GGA-PBE gives the La-Au compound La3Au (space group P63/mmc) a density of states within about 0.2 eV of the Fermi energy of 1.222 states/eV per atom.

GGA-PBEsol gives the Mg-W compound MgW (space group Cmmm) (biaxial ε∥ = -2%, (010) plane) a density of states within about 0.2 eV of the Fermi energy of 0.539 states/eV per atom and an average of the two in-plane principal stresses (tension taken as positive) of -5.729 GPa.

DFT-LDA predicts that Ti2VS4Se2 (space group P3m1) (-3% biaxial strain in the (0001) plane, other dimensions held) has a density of states within about 0.2 eV of the Fermi energy of 0.519 states/eV per atom and a highest spin magnetic moment among all atomic sites of 0.000 μB.

DFT-LDA predicts that Co3Ge2SiTi3 (space group P-62m) ((0001)-plane biaxial strain: +1%, cell clamped out of plane) (remark: doubtful: the average over energy may be far from the value at the Fermi level itself, and can even change the other way) has a density of states within about 0.2 eV of the Fermi energy of 0.928 states/eV per atom.

GGA-PBE gives the Fe-Mn compound FeMn2 (space group P-3m1) (remark: doubtful) a density of states within about 0.2 eV of the Fermi energy of 1.788 states/eV per atom, an avg. Fermi velocity vF of 2.801 10⁵ m/s, a polycrystalline shear modulus in the Voigt-Reuss-Hill approximation of 138.0 GPa, a Hill-averaged Young's modulus of 356.1 GPa, a C11 of 498.8 GPa and a C12 of 197.7 GPa.

GGA-PBEsol predicts that the Ni-Ga compound Ni3Ga (space group Pm-3m) has a density of states within about 0.2 eV of the Fermi energy of 0.948 states/eV per atom, an avg. Fermi velocity vF of 2.329 10⁵ m/s, a spin polarization near EF of -38.80 % and a highest spin magnetic moment among all atomic sites of 0.257 μB.

r²SCAN gives Sn2SSe2Te (space group P3m1) a density of states within about 0.2 eV of the Fermi energy of 0.421 states/eV per atom.

GGA-PBEsol predicts that strontium titanium ruthenium oxide (Sr2TiRuO6) (space group I4/m) has a density of states within about 0.2 eV of the Fermi energy of 0.572 states/eV per atom.